Within ωB97M-V//ωB97X-D3(BJ), gas-phase bond cleavage in RuCl2(CO)3⁻ yielding RuCl(CO)3 + Cl⁻ (remark: not checked against measurements) is found to have a dissociation energy at 0 K of 2.06 eV. Within harmonic transition-state theory on optB88-vdW//rev-vdW-DF2, the surface step NH3(ads) → NH2(ads) + H(ads) on CsCl-structured RuSi(110) with mixed Ru/Si termination (remark: the same calculation in rev-vdW-DF2 missed its lab check on barriers) is found to have a log10(k_1/s⁻¹), forward step, T = 200 °C of -0.2, a log10(k_1/s⁻¹), forward step, T = 300 °C of 2.0, a log10(k_1/s⁻¹), forward step, T = 400 °C of 3.5, a log10 of the reverse reaction rate per site in s⁻¹ at unit coverages and 300 °C of 5.4 and a base-10 logarithm of the reactive sticking coefficient at 300 °C of -5.6. Within r2SCAN-D4//ωB97X-D3(BJ), the gas-phase dissociative electron attachment e⁻ + Y(EtCp)3 → Y(EtCp)2⁻ + EtCp (remark: not checked against measurements) is found to have a reaction threshold energy from thermochemistry at 0 K of 3.36 eV. Within PBEsol, the band of the rock of CH3 bonded to N (mixed with the rock of CH3 bonded to C; the higher in wavenumber of 2 such; 2 modes per cell) at the reacting site after the step Si-H* + Hf(NEtMe)4 → Si-Hf(NEtMe)3* + HNEtMe on Si(100)-(2×1), with one H on each dimer atom (1.2 nm² cell) (remark: not checked against measurements; the product may have lower forms; rough, from few k-points) is found to have an I_IR per cell (in-plane, x + y) of 110 km/mol. the splitting of an adsorbed C2H4 molecule into 2 CH2 adspecies on Cu(111) was studied in optB88-vdW//rev-vdW-DF2 (remark: the same calculation in rev-vdW-DF2 missed its lab check; the saddle has no imaginary mode on a rigid slab), where its E_TS − E_IS, with the adsorbed reactant as initial state equals 1.90 eV and its transition-state energy referenced to the vapor-phase reactant equals 1.48 eV. Within ωB97X-D3(BJ), the gas-phase protolysis Al(CH3CH(CH3)O)(CH3)2 + HCl → Al(CH3CH(CH3)O)(CH3)Cl + CH4 is found to have a ΔS of reaction at 1 bar and 298 K of -29.3 J/(mol K) and a ZPE contribution to the enthalpy of reaction of 12.2 kJ mol⁻¹. An O atom (in C5HF6O2; bonded to C, and to Hf of the surface; one of 2 alike) of reacted hexafluoroacetylacetone (enol) (split into C5HF6O2 (on Hf) and H (on O)) on hydroxylated monoclinic HfO2(-111), with 2.3 terminal OH and 2.3 bridging OH per nm² (coverage 0.76 per nm²) was studied in PBEsol ΔSCF on r2SCAN+rVV10 geometries (remark: not checked against measurements; other products may be lower), where its core-level O 1s binding-energy shift (relative to O bonded to C in gaseous Hhfac) equals -1.73 eV. Bi-doped InP (F-43m, 6.25% of P sites substituted, 1.2×10²¹ cm⁻³) (ordered neutral dopants, r2SCAN+rVV10 lattice parameters of the pristine host, spin-orbit coupling neglected) was studied in HSE06 on r2SCAN geometries (remark: not checked against measurements), where its change in VBM energy due to doping, with the host atom cores as reference equals 0.207 eV, its valence-band-edge spectral weight after doping equals 85 %, its atom-projected weight of Bi at the valence band edge E_V equals 14 %, its doping-induced conduction band edge shift (aligned at the host cores) equals 0.026 eV, its unfolded spectral weight of the conduction band minimum equals 94 % and its atom-projected weight of Bi at the conduction band edge E_C equals 1.9 %. Within HSE06-D3(BJ)//r2SCAN+rVV10, an inhibitor layer of (diethylamino)trimethylsilane (bound by SiMe3(NEt2) + H* → SiC3H9* + C4H11N) on non-crystalline SiO2 with 4.1 surface OH groups per square nanometer (supercell area of 1.45 nm²) (remark: r2SCAN+rVV10 missed its lab check on layers' densities and losses; one patch of a glass that a learned potential made; the slab has a lower form) is found to have an incremental reaction energy per molecule from 0 to 0.7 molecules per nm² of -1.16 eV, an incremental reaction energy per molecule from 0.7 to 1.4 molecules per nm² of -1.16 eV, an incremental reaction energy per molecule from 1.4 to 2.1 molecules per nm² of -0.91 eV, an incremental reaction energy per molecule from 2.1 to 2.8 molecules per nm² of -0.76 eV and an incremental reaction energy per molecule from 2.8 to 3.4 molecules per nm² of -0.43 eV. Within scalar-relativistic PBE0, an isolated system of one neutral chromium atom and one neutral tellurium atom (lowest electronic state found, classical scattering, repulsive part of the potential, vs. center-of-mass energy) (remark: not checked against measurements) is found to have a cross section for momentum transfer at an energy of 100 eV of 4.64 Å², a cross section for momentum transfer at an energy of 300 eV of 2.86 Å², a cross section for momentum transfer at an energy of 1000 eV of 1.48 Å² and a cross section for momentum transfer at an energy of 3000 eV of 0.772 Å². Within r2SCAN-D4//ωB97X-D3(BJ), gaseous ZnMeI (name: iodo(methyl)zinc) (remark: not checked against measurements; probably a little low, as the bonds to iodine come out too short) is found to have an anion vertical detachment energy of 1.49 eV. An O atom (bonded to 3 Al at 1.73 to 1.84 Å; 1.4 Å from the defect's centre; 3.6 Å into the amorphous Al2O3 from the interface at the Ga face (0001) of GaN) at an O vacancy (charge +2; 2.7 Å into the amorphous Al2O3 from the interface at the Ga face (0001) of GaN) in a stack of GaN(0001)–Al2O3 interface structure was studied in HSE06 ΔSCF (remark: atoms' shifts narrowly missed their lab check; one small model of the interface; the glass has partly ordered; includes a wider rearrangement of the stack; atoms move off their sites), where its ΔE_B(O 1s) relative to the same atom in the defect-free system equals 1.67 eV. Ti migration by the vacancy mechanism in Mo [Im-3m] (on Mo's site, paired with a vacancy of Mo) was studied in RPBE on r2SCAN geometries (remark: not checked against measurements), where its migration energy for three-dimensional diffusion equals 1.27 eV, its highest transition-state energy among the impurity hops, referenced to the ground-state impurity–vacancy complex equals 1.08 eV and its solute–vacancy binding enthalpy at 0 K (positive when the pair is bound) equals -0.06 eV. Within r2SCAN+rVV10, a C atom (in CF2; bonded to 2 F, and to Ni of the surface) of reacted CF3 (split into CF2 (on Ni) and F (on Al)) on clean (110) surface of NiAl (adsorption density 1.08 nm⁻²) (remark: other products may be lower) is found to have a bond length d(C-F) of 1.31 Å, a C(adsorbate)-Ni(surface) bond distance of 1.80 Å and a height h above the top non-H atom of the adsorbate-free slab of 1.8 Å. Within scalar-relativistic LDA, an isolated pair of neutral B and Te atoms (lowest electronic state found, head-on collision, by centre-of-mass energy) (remark: not checked against measurements) is found to have a distance of closest approach r_0 at E = 1000 eV of 0.4057 Å and a distance of closest approach r_0 at E = 3000 eV of 0.2558 Å. Lead on the gallium site in wurtzite GaN [P63mc] (spin magnetic moments of 0 and 1 μB in charge states +1 and 0, respectively) was studied in DD-r2SCAN (remark: such values missed their lab check), where its luminescence band width at 0 K for capture of a hole by the defect with charge 0 equals 0.52 eV. Within harmonic transition-state theory on r2SCAN+rVV10//rev-vdW-DF2, the decomposition of surface-bound Mo(CO)4 to surface-bound Mo(CO)3 and CO on silicon-terminated tetragonal MoSi2(112) (remark: the same calculation in rev-vdW-DF2 missed its lab check on barriers) is found to have a log10(k_1/s⁻¹), forward step, T = 200 °C of 2.2, a log10(k_1/s⁻¹), forward step, T = 300 °C of 4.2, a log10(k_1/s⁻¹), forward step, T = 400 °C of 5.6 and a log10 of the reverse reaction rate per site in s⁻¹ at unit coverages and 300 °C of 1.7. Within r2SCAN+rVV10, an N atom (bonded to 2 C and Zr; N-C 1.43 Å, N-Zr 2.08 Å) of intact adsorbed Zr(NMe2)4 on clean (110) surface of RuAl (adsorption density 1.00 nm⁻²) is found to have a height h above the top non-H atom of the adsorbate-free slab of 2.9 Å. the gas-phase reaction InH3 + HF → InH2F + H2 was studied in PBE0-D3(BJ) (remark: not checked against measurements), where its molar enthalpy of reaction, Δ_rH_m, at 298 K equals -59.3 kJ mol⁻¹ and its reaction entropy ΔS_r (298 K, 1 bar) equals -7 J/(mol K). Ge–F cleavage of [GeF4-F]⁻(aq) by OH⁻(aq) (microsolvated by 3 extra waters, 1 mol/L etchant, associative route) was studied in LC-ωPBE-D3(BJ)/SMD//B3LYP-D4 (remark: this method missed its lab check; the change with temperature is unreliable; continuum solvation is poor at so high a charge), where its log10 of the reaction rate per bond in 1/s from the Eyring equation at 80 °C with 1 M etchant equals 4.0. interstitial H in amorphous In-Ga-Zn oxide (In:Ga:Zn = 1:4:1) (174-atom sample no. 1) was studied in DD-PBE0 + transition-state theory with r2SCAN prefactors (remark: a learned potential made the glass; the activation energy is too high, to judge by measurements), where its trap-limited defect diffusivity at 100 °C as log10(D in cm²/s), E_F at the CBM, trapping in charge state -1 equals -24.5, its trap-limited defect diffusivity at 200 °C as log10(D in cm²/s), E_F at the CBM, trapping in charge state -1 equals -19.4, its trap-limited defect diffusivity at 300 °C as log10(D in cm²/s), E_F at the CBM, trapping in charge state -1 equals -16.0 and its trap-limited defect diffusivity at 400 °C as log10(D in cm²/s), E_F at the CBM, trapping in charge state -1 equals -13.7. Within r2SCAN, an O atom (bonded to 1 In, 1 Ga and 1 Zn; 3.17 Å from the defect) at interstitial H (charge -1; as H on metal; nearest metals Ga at 1.5 Å, Ga at 2.8 Å, Zn at 3.0 Å, Ga at 3.1 Å and Zn at 3.7 Å) in amorphous InGaZnO4 of low density (5.24 g/cm³) (remark: not checked against measurements; a learned potential made the glass; usually not the lowest form at this charge; without the cell's charged background, about 0.2 eV higher per unit of positive charge; with the core hole its sign may differ) is found to have a ΔE_B(O 1s, initial state) with respect to the pristine-film O average of -0.48 eV and an O 1s BE shift (initial state only, same atom, defective minus pristine) of -0.06 eV. Within scalar-relativistic r2SCAN, an isolated pair of neutral Hf and W atoms (lowest electronic state found) is found to have a HOMO energy at 0.9 Å of -5.42 eV, a HOMO energy at 1 Å of -4.92 eV, a HOMO energy at 1.1 Å of -4.65 eV, a HOMO energy at 1.2 Å of -4.54 eV, a HOMO energy at 1.3 Å of -4.19 eV and a HOMO energy at 1.4 Å of -3.55 eV. Within r2SCAN with semicore states, an O atom (bonded to 2 Ga and 1 Zn at 1.86 to 2.05 Å) in a-In–Ga–Zn–O with cation ratio In:Ga:Zn = 1:3:6 (non-defective cell, melt-quench realization 3) (remark: such values missed their lab check; a learned potential made the glass) is found to have a ¹⁷O quadrupolar coupling constant C_Q of -4.93 MHz.